Computed values

PBEsol gives Hf₂TiVO₈ (Pm) (under biaxial strain of +2.25% in the (010) plane, other dimensions fixed) a net moment of 0.08 μB/atom.

PBE gives FeIrNi₂ (Pmm2) (uniaxial strain ε = +1.5% along [010]) a volume of 12.2 Å³/atom.

PBE gives AuCuSnBi (P2/m) (uniaxial strain ε = +0.8% along [010]) (remark: doubtful) a mean transverse strain of -0.317 %.

LDA gives IrCoAl₂ (P2₁) a net moment of 0.00 μB/atom.

PW91 gives HfTi₂NbN₄ (P2/m) a theoretical band gap of 0.00 eV.

LDA gives ScBiFe₂O₆ (R3) (ε_biax = -3% in the (0001) plane) a lattice constant a of 5.075 Å, a lattice constant c of 13.91 Å, a density of 7.410 g/cm³, a mean distance to the nearest neighbour of 1.947 Å, a shortest distance from Bi to its first shell of neighbours of 2.290 Å and a longest distance from Bi to its first shell of neighbours of 2.394 Å.

r²SCAN+D3(BJ) predicts that orthorhombic silicon diselenide has a longest distance from Si to its first shell of neighbours of 2.280 Å.

r2SCAN gives La₂BiAlO₆ (C2/m) a mean distance from the Bi site to its 6 nearest neighbours of 2.343 Å.

MACE-MPA-0 (machine-learned potential) predicts that Ta2MoSi6 (C222) has a lowest optical phonon at the zone centre (negative if imaginary) of 133.1 cm⁻¹.

PBE predicts that Sn₂Sc₂Se₅ (Cm) has an energy of formation of -1.07 eV/atom.

LDA predicts that MnCl2 (C2/m) has a volume of 20.5 Å³/atom.

optB88-vdW gives BeAu₄O₆ (R3̄m) (remark: doubtful: the gap is so narrow that the bands may be inverted) a mean electron mass of 0.95 m_e.

HSE06@PBE predicts that CsLiNb2O6 (R32) has a theoretical smallest direct gap of 3.391 eV.

PBEsol gives Ca₃O₂Se (I4/mmm) a theoretical band gap of 2.13 eV.

PET-OMat-S+D3(BJ) (machine-learned potential) predicts that InGaSeTe (R3m) (ε_biax = +1.2% in the (0001) plane) (remark: without LO-TO splitting) has a top optical phonon of 245 cm-1.

HSE06@PBE gives PbBi₂Sb₂Te₇ (P3m1) (remark: doubtful: the step to a band edge, which was taken from another method's bands, may not hold here) a theoretical band gap of 0.39 eV.